Simulation summary

compound, space group, theory, relative RPA total energy of the chalcopyrite-type structure [meV per atom], absolute energy difference with respect to the chalcopyrite polymorph in the random-phase approximation [meV per atom]
KBiS₂, "R3̄m, no. 166", the RPA on a second structure type (on r²SCAN's orbitals), 243, 243